Computed values

Formula  Symmetry  Method  Heat of formation [eV/atom]
LiBiSe2  #164  r2SCANh  -0.80